Simulation summary

Task: estimate the PBEsol result for the band of the Si-H stretch of SiH bonded to three Si (2 modes per cell) at the reacting site before the step Si-H* + SiMe3Cl → Si-SiMe3* + HCl on hydrogen-terminated silicon (100)-(2×1) with one hydrogen atom at each end of every dimer (lateral cell size 1.2 nm²) (remark: not checked against measurements; rough, from few k-points).
Answer: absolute IR intensity A per cell (E ∥ surface, both directions summed) 38 km/mol

Q: What does r²SCAN+rVV10 give for the band of the symmetric C-H stretch of CH3 bonded to Si (2 modes per cell) at the reacting site after the step O-H* + SiMe3(NMe2) → O-SiMe2(NMe2)* + CH4 on amorphous SiO2 surface model (OH coverage = 4.1 nm⁻²) (lateral cell size 1.5 nm²) (remark: not checked against measurements; one small patch, and a learned potential made the glass; noisy force constants; the product may have lower forms)?
A: The infrared intensity I⊥ (per cell, field perpendicular to the surface plane) is 2.2 km/mol.